DFT results

ωB97M-V//ωB97X-D3(BJ) predicts that the fragmentation of gas-phase AgCl(NH$_3$)⁺ to NH$_3$⁺ and neutral AgCl (remark: not checked against measurements) has a dissociation energy at 0 K of 2.18 eV.

ωB97M-V//ωB97X-D3(BJ) gives the gas-phase dissociation SnMe2Cl2⁺ → SnMeCl2 + CH3⁺ (remark: not checked against measurements) a dissociation energy at 0 K of 2.88 eV.

ωB97M-V//ωB97X-D3(BJ) predicts that the gas-phase dissociation CH3OO⁻ → OCH3 + O⁻ (parent molecule: methylperoxyl radical) (remark: not checked against measurements) has a dissociation energy at 0 K of 2.19 eV.

ωB97M-V//ωB97X-D3(BJ) gives the gas-phase dissociation CuMe⁺ → Cu⁺ + CH3 (remark: not checked against measurements) a dissociation energy at 0 K of 1.56 eV.

ωB97M-V//ωB97X-D3(BJ) predicts that the breakup of the free negative ion SiF$_2$Cl⁻ into SiFCl⁻ and F fragments (remark: not checked against measurements) has a dissociation energy at 0 K of 6.50 eV.

ωB97M-V//ωB97X-D3(BJ) gives the gas-phase dissociation RuOBr4⁻ → RuBr4⁻ + O (remark: not checked against measurements; unsure, as CCSD(T) disagrees; a ground state's spin is unsure) a dissociation energy at 0 K of 3.48 eV.

ωB97M-V//ωB97X-D3(BJ) gives the gas-phase dissociation Si(NH2)(OMe)3⁺ → Si(NH2)(OMe)2⁺ + OCH3 (remark: not checked against measurements) a dissociation energy at 0 K of 2.00 eV.

ωB97M-V//ωB97X-D3(BJ) gives the breakup of the free negative ion SbHBr$_2$⁻ into SbBr$_2$⁻ and H fragments (remark: not checked against measurements; a ground state's spin is unsure) a dissociation energy at 0 K of 2.57 eV.

ωB97M-V//ωB97X-D3(BJ) gives IrO$_3$⁻(g) → IrO$_2$(g) + O⁻(g) (remark: not checked against measurements) a dissociation energy at 0 K of 5.96 eV.

ωB97M-V//ωB97X-D3(BJ) predicts that Mo⁻ formation from gas-phase MoBr⁻ by bromine atom loss (remark: not checked against measurements; includes a large, rough spin-orbit shift) has a dissociation energy at 0 K of 3.83 eV.

ωB97M-V//ωB97X-D3(BJ) predicts that TiCl$_4$⁺ formation via neutral loss of AsH$_3$ from TiCl$_4$(AsH$_3$)⁺ in the gas phase (remark: not checked against measurements) has a dissociation energy at 0 K of 2.05 eV.

ωB97M-V//ωB97X-D3(BJ) gives the gas-phase dissociation ZnMe(OPh)⁻ → ZnMe⁻ + OPh (remark: not checked against measurements) a dissociation energy at 0 K of 2.59 eV.

ωB97M-V//ωB97X-D3(BJ) gives the reaction HfOBr⁺(g) → HfBr(g) + O⁺(g) (remark: not checked against measurements) a dissociation energy at 0 K of 13.58 eV.

ωB97M-V//ωB97X-D3(BJ) predicts that the gas-phase dissociation IrCp(CO)(NH3)⁺ → IrCp(NH3)⁺ + CO (remark: not checked against measurements; far from the other functionals) has a dissociation energy at 0 K of 2.31 eV.

ωB97M-V//ωB97X-D3(BJ) predicts that gas-phase H⁻ elimination from NH$_2$OH⁻ (a complex of weakly interacting fragments) to form H$_2$NO (parent molecule: hydroxylamine) (remark: not checked against measurements; the ion is at best metastable) has a dissociation energy at 0 K of 2.22 eV.

ωB97M-V//ωB97X-D3(BJ) predicts that the gas-phase dissociation Al(vinyl)Cl2⁺ → Al(vinyl)Cl + Cl⁺ (remark: not checked against measurements) has a dissociation energy at 0 K of 8.40 eV.